DFT results

* the gas-phase ligand exchange Rh(MeCp)(chd) + Al(CH3)3 → Rh(CH3)(chd) + Al(MeCp)(CH3)2, chd: 1,3-cyclohexadiene: ωB97X-D3(BJ) transition-state entropy at 298 K and 1 bar (relative to the separated reactants, singlet path, step 1 of 2) -205.6 J/(mol K), zero-point contribution to the transition-state enthalpy (relative to the separated reactants, singlet path, step 1 of 2) 5.5 kJ/mol
* vapor-phase ligand redistribution WCl₆ + Al(N(CH₃)₂)3 → W(N(CH₃)₂)Cl₅ + Al(N(CH₃)₂)2Cl: ωB97X-D3(BJ) transition-state entropy at 298 K and 1 bar (relative to the separated reactants, singlet path, step 2 of 2) -210.2 J/(mol K), zero-point contribution to the transition-state enthalpy (relative to the separated reactants, singlet path, step 2 of 2) 11.8 kJ/mol
* metathesis reaction ReCl₅ + BH₃ → ReHCl₄ + BH₂Cl in the gas phase: ωB97X-D3(BJ) (ωB97X-V for some structures) transition-state entropy at 298 K and 1 bar (relative to the separated reactants, triplet path, step 2 of 2) -122.3 J/(mol K), zero-point contribution to the transition-state enthalpy (relative to the separated reactants, triplet path, step 2 of 2) 6.1 kJ/mol
* CuI + N₂O → CuOI + N₂ (O transfer, gas phase): ωB97X-D3(BJ) transition-state entropy at 298 K and 1 bar (relative to the separated reactants, triplet path, step 2 of 2) -108.2 J/(mol K), zero-point contribution to the transition-state enthalpy (relative to the separated reactants, triplet path, step 2 of 2) -9.9 kJ/mol
* the gas-phase protolysis Nb(OH)3Cl2 + H2O → Nb(OH)4Cl + HCl: ωB97X-D3(BJ) transition-state entropy at 298 K and 1 bar (relative to the separated reactants, singlet path, step 1 of 2) -158.7 J/(mol K), zero-point contribution to the transition-state enthalpy (relative to the separated reactants, singlet path, step 1 of 2) 5.7 kJ/mol
* gas-phase ligand exchange Rh(EtCp)(cod) + Al(CH3)3 → Rh(CH3)(cod) + Al(EtCp)(CH3)2, cod: 1,5-cyclooctadiene: ωB97X-D3(BJ) transition-state entropy at 298 K and 1 bar (relative to the separated reactants, singlet path, step 1 of 2) -203.8 J/(mol K), zero-point contribution to the transition-state enthalpy (relative to the separated reactants, singlet path, step 1 of 2) 5.6 kJ/mol
* gas-phase ligand metathesis Mo(N(CH₃)₂)4 + SiH₂I₂ ⟶ Mo(N(CH₃)₂)3I + SiH₂IN(CH₃)₂: ωB97X-D3(BJ) transition-state entropy at 298 K and 1 bar (relative to the separated reactants, singlet path, step 2 of 2) -230.5 J/(mol K), zero-point contribution to the transition-state enthalpy (relative to the separated reactants, singlet path, step 2 of 2) 17.5 kJ/mol
* the gas-phase ligand exchange Ta(CH3O)5 + AlCl3 → Ta(CH3O)4Cl + Al(CH3O)Cl2: ωB97X-D3(BJ) transition-state entropy at 298 K and 1 bar (relative to the separated reactants, singlet path, step 1 of 2) -206.9 J/(mol K), zero-point contribution to the transition-state enthalpy (relative to the separated reactants, singlet path, step 1 of 2) 8.5 kJ/mol